First-principles data

PuCoC2 (No. 38) (under biaxial strain of +2.25% in the (001) plane, other dimensions fixed) was studied in DFT (LDA), where its net magnetic moment μ equals 1.18 Bohr magnetons per atom.

VOF2 (No. 44) (moments aligned in the same direction) was studied in rev-vdW-DF2, where its net magnetic moment μ equals 0.25 Bohr magnetons per atom.

Within hybrid DFT (HSE06), Rb4Al5In (Imm2) is found to have a calculated electronic band gap of 0.33 eV.

V2CrCu (No. 123) was studied in HISS, where its calculated electronic band gap equals 0.00 eV.

Ag2CdSnS2Se2 (No. 1) was studied in PET-MAD-S 1.6 (machine-learned potential), where its G_VRH equals 8.88 GPa, its E_VRH equals 23.96 GPa, its maximum zone-centre phonon frequency ω_max of the modelled cell equals 331.9 cm⁻¹, its relative energy E_rel (reference: Fmm2 ordering) equals 83.70 meV atom⁻¹, its Poisson's ratio νH in the Hill approximation equals 0.349 and its longitudinal acoustic velocity (polycrystalline average) equals 2.703 km s⁻¹.

SrPbBi2 (No. 123) (lattice parameters set to SrGaBi2 values) was studied in WC, where its DOS within ~0.2 eV of EF equals 0.629 states/eV per atom and its Fermi-surface average of vF equals 6.957 10⁵ m/s.

Within DFT-PBEsol, Na3CrH6 (C2/m) (-1% biaxial strain in the (001) plane) is found to have a largest local spin magnetic moment μ_spin of 2.639 μB, a median ħω of optical transitions of 6.021 eV, a strain-induced change in total energy of 0.667 meV atom⁻¹ and a mean in-plane stress (negative in compression) of -0.661 GPa.

Within GAM, Pd2Cu13 (No. 2) is found to have a DOS within ~0.4 eV of EF of 0.310 states/eV per atom.